First-principles data

## CsLi4BaSrLaAl12N16 (I-4), (110) surface
r2SCAN results
remark: may be polar
surface energy: 1.62 J/m²

## VTiN(110) slab (I-4m2, tetragonal)
r2SCAN results
surface energy: 2.38 J/m²

## Pd6HfY(01-15) slab (R-3m, rhombohedral)
r2SCAN results
surface energy: 1.82 J/m²

## Al4GeP3(114) slab (P-4m2, tetragonal)
PBEsol results
surface energy: 0.91 J/m²

## Rh6Ba4O19(211) slab (I23, cubic)
r2SCAN results
surface energy: 0.92 J/m²

## Ga16CdY7(120) slab (Amm2, orthorhombic)
r2SCAN results
surface energy: 1.01 J/m²

## T′-praseodymium cuprate(103) slab (I4/mmm, tetragonal)
r2SCAN+U+rVV10 results
surface energy: 1.24 J/m²

## InLuSr3O6(11-20) slab (R-3c, rhombohedral)
r2SCAN results
surface energy: 0.93 J/m²

## Sr3LaC2N4F5(110) slab (Cm, monoclinic)
r2SCAN results
surface energy: 0.74 J/m²

## cubic double perovskite UZnBa2O6(111) slab
r2SCAN results
surface energy: 0.83 J/m²

## RbIn4As3Te2 (P-4m2), (001) surface
r2SCAN results
remark: may be polar
surface energy: 0.62 J/m²

## Sc2AgNaO4(01-11) slab (P-3m1, trigonal)
r2SCAN+rVV10 results
surface energy: 1.24 J/m²

## Mn3Co8Si5 (Pm-3m), (211) surface
r2SCAN results
surface energy: 2.55 J/m²

## TaCr7GaZn23N32(100) slab (Cm, monoclinic), NM calculation
r2SCAN results
surface energy: 1.43 J/m²

## Cu2GeSeS2(101) slab (Imm2, orthorhombic)
r2SCAN results
surface energy: 0.40 J/m²

## benitoite-type BaSi4O9(10-11) slab
r2SCAN results
remark: perhaps lowered by a distortion
surface energy: 1.47 J/m²

## B20 iron monogermanide(201) slab
r2SCAN results
surface energy: 1.17 J/m²

## indium monobromide(131) slab (Cmcm, orthorhombic)
r2SCAN+rVV10 results
surface energy: 0.25 J/m²

## thortveitite-type indium pyrosilicate(20-1) slab
r2SCAN results
surface energy: 1.25 J/m²

## MgCs3I5(110) slab (I4/mcm, tetragonal)
r2SCAN+rVV10 results
surface energy: 0.21 J/m²

## HgNbO3 (Pm-3m), (210) surface
r2SCAN results
remark: perhaps lowered by a distortion
surface energy: 0.31 J/m²

## AlLa3O6(111) slab (Pnma, orthorhombic)
r2SCAN results
remark: perhaps lowered by a distortion
surface energy: 0.95 J/m²

## ThAg35 (P-6m2), (20-21) surface
r2SCAN results
surface energy: 0.95 J/m²

## CoFe2(10-14) slab (P-3m1, trigonal)
r2SCAN results
surface energy: 2.87 J/m²

## Ba3SrGe2 (Pmc21), (001) surface
r2SCAN results
surface energy: 0.53 J/m²

## K19InSnC11N22(111) slab (P1, triclinic)
r2SCAN+rVV10 results
surface energy: 0.33 J/m²

## GaCuTiGe(011) slab (Pmmm, orthorhombic)
r2SCAN results
surface energy: 1.27 J/m²

## Sr29La2O32 (Cmmm), (011) surface
r2SCAN results
surface energy: 1.30 J/m²

## TaZnLaSrO6(011) slab (Pc, monoclinic)
r2SCAN results
surface energy: 1.17 J/m²

## Ni3BaO7(0001) slab (R-3, rhombohedral), NM calculation
r2SCAN+U results
surface energy: 0.43 J/m²

## BaMgI4 (I41/a), (100) surface
r2SCAN+rVV10 results
surface energy: 0.28 J/m²

## Nb2Sc6C7(311) slab (Fm-3m, cubic)
r2SCAN results
surface energy: 1.88 J/m²